Calculated properties

formula	case	functional	remark	Fermi-level-independent charge state in the band gap of amorphous InGaZnO₄ [e]
near-interfacial V_O in an amorphous Al₂O₃/InGaZnO₄ bilayer, both layers amorphous	at a depth of 2.4 Å in amorphous InGaZnO₄ from interface 1, with 2 Ga and 1 Zn nearest neighbors	HSE06	one site in one model; shallow levels aren't counted; a nearby site is lower; a lower state of another sort isn't counted; a lower structure may be missing	2
O vacancy with 2 added F near the a-SiO₂/a-InGaZnO₄ interface (model 2)	within non-crystalline InGaZnO₄, 1.3 Å from interface no. 2	HSE06	one site in one model; shallow levels aren't counted	0.00
H_i near the a-HfO₂/a-InGaZnO₄ interface	5.8 Å into the amorphous InGaZnO4 from interface 1, bonded to 1 O at charge +1, bonded to 1 Ga + 1 In + 1 Zn at charge -1	r2SCAN	one site in one model; shallow levels aren't counted	1